DFT results

Q: What does EAM (force field) give for NiCo2Pt3 in Cmmm, #65?
A: The shear modulus (Hill average) is 62.57 GPa and the Young's modulus (Hill average) is 171.9 GPa.